Formula & Space group & Method & Mean Bader basin volume (Yb) [Å³] & Mean Bader basin volume (O) [Å³] \\
\hline
cubic Yb$_{2}$O$_{3}$ & Ia$\bar{3}$ & r2SCAN meta-GGA & 12.7 & 15.0 \\